indium-doped 4H-SiC (P6_3mc) with [In_C] = 3.8×10²⁰ cm⁻³ (0.781% of that sublattice), ordered array of neutral impurities on hexagonal (h) sites, 4 nearest-neighbor Si, pure host's r2SCAN lattice, local symmetry 3m, spin-orbit coupling neglected by TASK on r2SCAN geometries (remark: not checked against measurements; another form is close in energy, and other methods may prefer it) => computed mean energy of the lowest minority-channel dopant-induced gap band relative to the valence-band maximum 1.24 eV, computed minimum energy of the lowest spin-minority impurity band in the band gap, measured from the valence band maximum 1.21 eV, computed top of the lowest minority-spin impurity-derived gap band above E_v 1.26 eV, occupancy of the lowest minority-spin impurity band in the band gap 100 %, In contribution to the lowest impurity band within the band gap, minority-spin channel 31 %, projection of the lowest minority-spin in-gap impurity band onto the atoms adjacent to In 26 %
3C-SiC (F-43m) with Cd on 6.25% of the Si sites (3.0×10²¹ cm⁻³), periodic array of neutral dopants, at the undoped r2SCAN lattice, no spin-orbit coupling by HSE06 on r2SCAN geometries (remark: not checked against measurements; its carriers are neither clearly free nor bound; the valence band edge is ill-defined) => computed mean energy of the lowest minority-channel dopant-induced gap band relative to the valence-band maximum 0.64 eV, computed minimum energy of the lowest spin-minority impurity band in the band gap, measured from the valence band maximum 0.45 eV, computed top of the lowest minority-spin impurity-derived gap band above E_v 1.24 eV, occupancy of the lowest minority-spin impurity band in the band gap 94 %, Cd contribution to the lowest impurity band within the band gap, minority-spin channel 21 %, projection of the lowest minority-spin in-gap impurity band onto the atoms adjacent to Cd 44 %
beryllium-doped 4H-SiC (P6_3mc) with [Be_C] = 7.6×10²⁰ cm⁻³ (1.56% of that sublattice), periodic neutral impurity centers of 3m symmetry, pseudo-cubic site with a first shell of 4 Si, pristine r2SCAN lattice vectors, non-SOC calculation by TASK on r2SCAN geometries (remark: not checked against measurements; another form is close in energy, and other methods may prefer it; the valence band edge is ill-defined) => computed mean energy of the lowest minority-channel dopant-induced gap band relative to the valence-band maximum 0.94 eV, computed minimum energy of the lowest spin-minority impurity band in the band gap, measured from the valence band maximum 0.82 eV, computed top of the lowest minority-spin impurity-derived gap band above E_v 1.09 eV, occupancy of the lowest minority-spin impurity band in the band gap 100 %, Be contribution to the lowest impurity band within the band gap, minority-spin channel 27 %, projection of the lowest minority-spin in-gap impurity band onto the atoms adjacent to Be 30 %